Calculated properties

When indium cluster (n = 3) on a graphene support (most stable 3D or vertical isomer) is calculated with r2SCAN+rVV10, the shortest In-In bond length in the cluster is 2.90 Å, the shortest bond length to surface C is 2.90 Å, the total Bader charge of the cluster is 0.44 e, the μ_spin(cluster), Hirshfeld is 1.4 μB and the adhesion energy relative to the free cluster frozen in its supported geometry (positive = bound) is 0.42 eV.

We ran HISS on O vacancy with 2 added H atoms near the amorphous Al2O3/amorphous InGaZn4O7 interface (d_int = 0.7 Å (in a-Al2O3, from interface #1)) (remark: one site in one model; includes a wider rearrangement of the stack; not checked against measurements) and found that its energy released on binding 2 free H atoms at constant charge +1 is 2.47 eV and its energy released on binding 2 free H atoms at constant charge 0 is 4.86 eV.

We ran PW6B95-D3(BJ)//ωB97X-D3(BJ) on the gas-phase protolysis CoCp(CO)2 + HCOOH → Co(HCOO)(CO)2 + CpH (remark: the same calculation in ωB97M-V missed its lab check on transition metals' reaction enthalpies) and found that its H(products) − H(reactants) at 298 K is 61.1 kJ mol⁻¹.

We ran HSE06 (partly with r2SCAN force constants) + T-matrix and Boltzmann transport on La on Zn's site in ZnInGaO4 (R3m) (ordered model, charge +1, no free-carrier scattering, 1e20 defects/cm³, averaged over directions) (remark: the same calculation in r2SCAN missed its lab check on dopants that give free carriers; the defect's scattering is probably a little low; the real, disordered material conducts heat much less well) and found that its lattice contribution to thermal conductivity at 300 K including boundary scattering with L_b = 20 nm is 4.84 W/(m K), its lattice contribution to thermal conductivity at 300 K including boundary scattering with L_b = 100 nm is 7.29 W/(m K) and its lattice contribution to thermal conductivity at 300 K including boundary scattering with L_b = 1000 nm is 10.5 W/(m K).

We ran optB88-vdW//rev-vdW-DF2 on *BI2 → *BI + *I over Cu(111) (remark: the same calculation in rev-vdW-DF2 missed its lab check; no saddle, as the path falls straight to the products) and found that its proposed-path barrier height above the adsorbed initial state is 0.02 eV.

We ran RPBE//r2SCAN+rVV10 on the etch step *RuO2 + *Cl → RuO2Cl(g) (the Ru is an adatom, and takes Cl from the terrace) on Ru(0001) with its terrace covered by 1.0 Cl per nm² (1.01 nm² surface cell) (remark: not checked against measurements; a structure isn't fully relaxed; its electronic state is in doubt; the open-shell product is less sure) and found that its desorption energy of the gaseous reaction product is 2.45 eV.

When AlBr(N(CH3)2)2 adsorbed on the Al termination of γ-TiAl(110) is calculated with rev-vdW-DF2 (remark: this method missed its lab check), the adsorption energy E_ads (negative = bound) is -2.87 eV and the formation energy w.r.t. Al(s) + HBr(g) + CH4(g) + NH3(g) + H2(g) is -0.68 eV.

We ran RPBE ΔSCF on r2SCAN+rVV10 geometries on a surface Ti atom (bonded to 8 Si, and to C of the adsorbate; level with the adsorbate-free surface's top heavy atom) beside reacted octafluorocyclobutane (split into F (on Ti), C4F5 (on Ti) and 2 × F (on Si and Ti)) on pristine (001) facet of C54-type TiSi2 (surface coverage 0.64 nm⁻²) (remark: its lab check passed, but had no case like this; the thin slab distorts; the surface is metastable, as it has a lower form; its calibration, in a metal, may not carry over; other products may be lower) and found that its Ti 2p3/2 XPS peak position on a Fermi-referenced binding-energy scale calibrated with one measured line is 453.90 eV.

When a neutral O atom on N's site in clean GaN(10-10) under −3.0% biaxial strain (1.24 nm² surface cell) is calculated with r2SCAN+rVV10 (remark: this method missed its lab check; the dopant has lost some of that site's bonds; the reference has a trapped carrier, so it depends on that one's depth), the ΔE_seg from layer 6 to layer 3, negative when the atom prefers layer 3 is -0.67 eV.

We ran r2SCAN+rVV10 on one Kr atom in amorphous Si-O-C network in which 9% of the atoms are C and none are H (model stoichiometry Si42C10O64) (at one cell's lowest site, centred 3.46 Å from the nearest atom of the undisturbed glass, closest contacts Kr to O 3.47 Å and Kr to O 3.61 Å) (remark: not checked against measurements; the glass is a bond-switching model) and found that its E_sol (vs. free gas, < 0 if bound) is -0.32 eV and its zero-point correction to the dissolution energy is 0.00 eV.

We ran ωB97M-V//r2SCAN+rVV10 on the reaction CHO2* + H* → H2 + CO2* at a full inhibitor layer of HCOOH (bound by HCOOH + OH* → CHO2* + H2O; 4.5 per nm²) on non-crystalline Al2O3 with 7.2 surface OH groups per square nanometer (1.11 nm² supercell) (remark: r2SCAN+rVV10 missed its lab check on layers' densities and losses; a product that is written as adsorbed lies loose; one patch of a glass that a learned potential made; other bonds change too; the gaseous product is hardly bound there; the initial surface has a lower form; the slab has a lower form) and found that its ΔE_r (products adsorbed on the surface) is 1.09 eV.

When a Zn atom (neighbours O at 1.93, 1.96, 2.00 and 2.02 Å; nearest metal Zn at 2.92 Å; 3.73 Å from the defect) at interstitial H (charge +1; as a hydroxyl; nearest metals Zn at 2.2 Å, Zn at 2.4 Å, Zn at 2.5 Å, Ga at 2.5 Å and In at 2.7 Å) in amorphous In-Ga-Zn oxide (In:Ga:Zn = 1:1:2) is calculated with HSE06 ΔSCF on r2SCAN geometries (remark: not checked against measurements; a learned potential made the glass; without the cell's charged background, about 0.2 eV higher per unit of positive charge), the Zn 2p chemical shift in binding energy, referenced to the average of all Zn sites in the defect-free film is 0.56 eV.

When Si(NH2)(OH)2-NH2 (silicon nitride cluster model) + H3PO4 in water at the first intermediate of Si-N cleavage (3 further explicit waters, etchant at 1 mol/L, associative path; at this point: adduct) is calculated with B3LYP-D4/C-PCM, the length of the Si–N bond to the leaving group is 1.966 Å.

When an α-In2Se3-type monolayer of In2Se3 (at -4% biaxial strain, uniform polarization reversal at fixed lattice, starting with the fourfold metal below and sixfold above, s is the path length over all atoms) is calculated with r2SCAN+rVV10 (remark: not checked against measurements), the height of the middle anion above the metals' mean at s = 0.39 Å is 0.37 Å, the height of the middle anion above the metals' mean at s = 0.9 Å is 0.32 Å, the height of the middle anion above the metals' mean at s = 1.31 Å is 0.25 Å, the height of the middle anion above the metals' mean at s = 1.72 Å is 0.16 Å, the height of the middle anion above the metals' mean at s = 2.18 Å is 0.05 Å and the height of the middle anion above the metals' mean at s = 2.59 Å is 0.00 Å.

When the reaction [C2F3O2]* + Hf(NMe2)4 → NMe2* + [C2F3O2]Hf(NMe2)3* (Hf(NMe2)4 = tetrakis(dimethylamido)hafnium) at a full inhibitor layer of CF3COOH (bound by CF3COOH + OH* → C2O2F3* + H2O; 4.2 per nm²), less one molecule per cell, on non-crystalline HfO2 with 6.7 surface OH groups per square nanometer (1.19 nm² supercell) is calculated with HSE06-D3(BJ)//r2SCAN+rVV10 (remark: not checked against measurements; from a constrained structure, not a true saddle; one patch of a glass that a learned potential made; the constraint may raise the top), the E_TS − E(separated reactants) is -0.26 eV and the energy barrier with respect to the adsorbed state is 0.61 eV.

When a Ga(Al) center in wurtzite AlN (each chemical potential set to the energy per atom of the pure element) is calculated with hybrid DFT (HSE06) (remark: not checked against measurements), the ΔH_f (E_F = E_VBM + E_g/2) is 1.93 eV, the ground-state defect charge for E_F − E_V = E_g/2 is 0.00 e and the ΔE_f(q = 0) with the Fermi energy at the VBM is 1.93 eV.